We ran MACE-MPA-0+D3(BJ) (machine-learned potential) on Hf2N2O in No. 139 and found that its volume is 17.3 Å³/atom.